With r2SCAN, we obtain for In_Ta in a-Ta₃₉Al₁₄N₄₇ (average over sites) (remark: not checked against measurements; a learned potential made the glass; some hops don't start from their lowest state; sites were chosen for an easy hop of the host's atom) a dopant–vacancy pair binding energy, adjacent Ta vacancy, positive if attractive of 0.00 eV, a migration barrier into a neighboring Ta vacancy of 0.24 eV and a difference in vacancy-mediated diffusion activation energy from Ta self-diffusion, taken as barrier difference less vacancy binding energy of -1.45 eV.